Compound	Space group	Method	Birefringence Δn	Index of refraction	experiment
Li<sub>2</sub>PdS<sub>2</sub>	Immm	r2SCAN, of the electrons alone, at long wavelengths	1.184	2.593	-
KAg(CN)2	P-31c	HSE06, of the electrons alone, at long wavelengths	0.125	1.497	refractive index = 1.63 (at 589 nm, along c, 298 K)
CsZnPO<sub>4</sub>	Pna2<sub>1</sub>	HSE06, of the electrons alone, at long wavelengths	0.011	1.577	-
NaSH	P6<sub>3</sub>mc	r2SCAN, of the electrons alone, at long wavelengths	0.004	1.592	-
KSbTe2	Fdd2	r2SCAN, of the electrons alone, at long wavelengths	0.670	3.034	-
Mg(SCN)2	C2/m	r2SCAN, of the electrons alone, at long wavelengths	0.424	1.785	-
BiO(IO<sub>3</sub>)	Pca2<sub>1</sub>	r2SCAN, of the electrons alone, at long wavelengths	0.119	2.298	-
Bi<sub>2</sub>O<sub>2</sub>(TeO<sub>3</sub>)	Cmc2<sub>1</sub>	r2SCAN, of the electrons alone, at long wavelengths	0.088	2.390	Bi2O2(TeO3) (smirnite, Aem2): refractive index = 2.46 (at 589 nm, greatest principal value)
Pd<sub>2</sub>HgP<sub>2</sub>S<sub>2</sub>	P2<sub>1</sub>/c	r2SCAN, of the electrons alone, at long wavelengths	0.466	3.343	-
BaCuBr3	Cc	r2SCAN, of the electrons alone, at long wavelengths	0.117	1.944	-
rhombohedral CsGeBr<sub>3</sub>	R3m	r2SCAN, of the electrons alone, at long wavelengths	0.024	2.274	-
ZrNI	C2/c	r2SCAN, of the electrons alone, at long wavelengths	0.496	2.388	-
Bi(CO<sub>3</sub>)F	Pnma	HSE06, of the electrons alone, at long wavelengths	0.269	1.708	-
Sr2(S2O7)(SO4)	P1	r2SCAN, of the electrons alone, at long wavelengths	0.050	1.560	-
baddeleyite-type TiO<sub>2</sub>	-	r2SCAN, of the electrons alone, at long wavelengths	0.161	2.630	TiO2 (anatase, I41/amd): refractive index = 2.554 (at 589 nm); TiO2 (rutile, P42/mnm): size of the birefringence = 0.29 (at 589 nm)
AuGaCl<sub>4</sub>	Cmcm	r2SCAN, of the electrons alone, at long wavelengths	0.084	1.835	-